With PW6B95-D3(BJ)//ωB97X-D3(BJ), we obtain for the homogeneous gas-phase protolytic reaction between Al(CH3)(NH2)2 and NH3 producing Al(NH2)3 and CH4 an enthalpy of reaction at 298 K of -82.7 kJ mol⁻¹.
With PW6B95-D3(BJ)//ωB97X-D3(BJ), we obtain for the homogeneous gas-phase protolytic reaction between BCl(NH2)2 and NH3 producing B(NH2)3 and HCl an enthalpy of reaction at 298 K of 16.8 kJ mol⁻¹.
Calculations on the homogeneous gas-phase protolytic reaction between SiH(CH3)3 and PH3 producing CH3SiH(CH3)PH2 and CH4 with PBE0-D3(BJ)//ωB97X-D3(BJ) yield an enthalpy of reaction at 298 K of -27.7 kJ mol⁻¹.
Calculations on the gas-phase abstraction Mo((CH3)3CN)2Cl2 + H → Mo((CH3)3CN)2Cl + HCl with PBE0-D3(BJ)//ωB97X-D3(BJ) (remark: the same calculation in ωB97M-V missed its lab check on transition metals' reaction enthalpies) yield an enthalpy of reaction at 298 K of -11.7 kJ mol⁻¹.
With ωB97M-V//ωB97X-D3(BJ), we obtain for gas-phase ligand exchange between Nb(C2H5)F4 and Zn(C2H5)2 to form Nb(C2H5)2F3 and Zn(C2H5)F (remark: not checked against measurements) an enthalpy of reaction at 298 K of 44.1 kJ mol⁻¹, a reaction Gibbs energy ΔrG at 100 °C and 1 bar of 49.9 kJ mol⁻¹, a reaction Gibbs energy ΔrG at 200 °C and 1 bar of 50.8 kJ mol⁻¹, a reaction Gibbs energy ΔrG at 300 °C and 1 bar of 51.6 kJ mol⁻¹ and a reaction Gibbs energy ΔrG at 400 °C and 1 bar of 52.3 kJ mol⁻¹.
With r2SCAN-D4//ωB97X-D3(BJ), we obtain for the gas-phase addition Ta((CH3)3CN)(N(CH3)2)3 + BCl3 → Ta(BCl2NC(CH3)3)(N(CH3)2)3Cl (remark: not checked against measurements; a species has a lower, rearranged form) an enthalpy of reaction at 298 K of -173.3 kJ mol⁻¹.
With PW6B95-D3(BJ)//ωB97X-D3(BJ), we obtain for the gas-phase oxidative addition Rh(Me-amd)(CO)2 + CH3OH → RhH(Me-amd)(CH3O)(CO)2 (Me-amd: N,N'-dimethylacetamidinate) (remark: the same calculation in ωB97M-V missed its lab check on transition metals' reaction enthalpies; a species has a lower, rearranged form) an enthalpy of reaction at 298 K of 94.0 kJ mol⁻¹.
Calculations on the homogeneous gas-phase protolytic reaction between SiH(CH3)3 and HBr producing SiBr(CH3)3 and H2 with ωB97M-V//ωB97X-D3(BJ) yield an enthalpy of reaction at 298 K of -99.6 kJ mol⁻¹, a reaction Gibbs energy ΔrG at 100 °C and 1 bar of -89.9 kJ mol⁻¹, a reaction Gibbs energy ΔrG at 200 °C and 1 bar of -87.6 kJ mol⁻¹, a reaction Gibbs energy ΔrG at 300 °C and 1 bar of -85.7 kJ mol⁻¹ and a reaction Gibbs energy ΔrG at 400 °C and 1 bar of -83.8 kJ mol⁻¹.
Calculations on the homogeneous gas-phase protolytic reaction between Ga(C2H5)2I and HI producing Ga(C2H5)I2 and C2H6 with PBE0-D3(BJ)//ωB97X-D3(BJ) yield an enthalpy of reaction at 298 K of -144.5 kJ mol⁻¹.
With r2SCAN-D4//ωB97X-D3(BJ), we obtain for the gas-phase ligand exchange Hf(CH3)3F + Al(CH3)3 → Hf(CH3)4 + Al(CH3)2F (remark: not checked against measurements) an enthalpy of reaction at 298 K of 39.4 kJ mol⁻¹.
With PBE0-D3(BJ)//ωB97X-D3(BJ), we obtain for gas-phase SiCl2(CH3)(N(CH3)2) + HCl ⟶ SiCl3N(CH3)2 + CH4 an enthalpy of reaction at 298 K of -81.0 kJ mol⁻¹.
With ωB97M-V//ωB97X-D3(BJ), we obtain for the homogeneous gas-phase protolytic reaction between SiH2I2 and CH3CH(CH3)OH producing SiHI2OCH(CH3)2 and H2 an enthalpy of reaction at 298 K of -105.4 kJ mol⁻¹, a reaction Gibbs energy ΔrG at 100 °C and 1 bar of -81.0 kJ mol⁻¹, a reaction Gibbs energy ΔrG at 200 °C and 1 bar of -73.9 kJ mol⁻¹, a reaction Gibbs energy ΔrG at 300 °C and 1 bar of -66.9 kJ mol⁻¹ and a reaction Gibbs energy ΔrG at 400 °C and 1 bar of -60.1 kJ mol⁻¹.
Calculations on the homogeneous gas-phase ligand metathesis VCl4 + SiH3N(CH3)2 → V(N(CH3)2)Cl3 + SiH3Cl with ωB97M-V//ωB97X-D3(BJ) (remark: not checked against measurements) yield an enthalpy of reaction at 298 K of -58.1 kJ mol⁻¹, a reaction Gibbs energy ΔrG at 100 °C and 1 bar of -59.8 kJ mol⁻¹, a reaction Gibbs energy ΔrG at 200 °C and 1 bar of -60.0 kJ mol⁻¹, a reaction Gibbs energy ΔrG at 300 °C and 1 bar of -60.2 kJ mol⁻¹ and a reaction Gibbs energy ΔrG at 400 °C and 1 bar of -60.4 kJ mol⁻¹.
With PBE0-D3(BJ)//ωB97X-D3(BJ), we obtain for the homogeneous gas-phase protolytic reaction between BH2Br and H2 producing BH3 and HBr an enthalpy of reaction at 298 K of 80.0 kJ mol⁻¹.
With PW6B95-D3(BJ)//ωB97X-D3(BJ), we obtain for the homogeneous gas-phase protolytic reaction between Hf(NH2)2I2 and NH3 producing Hf(NH2)3I and HI (remark: the same calculation in ωB97M-V missed its lab check on transition metals' reaction enthalpies) an enthalpy of reaction at 298 K of 80.8 kJ mol⁻¹.
With r2SCAN-D4//ωB97X-D3(BJ), we obtain for the gas-phase insertion Pt(MeCp)(CH3)3 + SiHCl → Pt(SiHClCH3)(MeCp)(CH3)2 (remark: the same calculation in ωB97M-V missed its lab check on transition metals' reaction enthalpies) an enthalpy of reaction at 298 K of -347.3 kJ mol⁻¹.